- ScSn₂Ge [Cmcm]: r2SCAN average distance from Sn to its 12 nearest neighbors 3.309 Å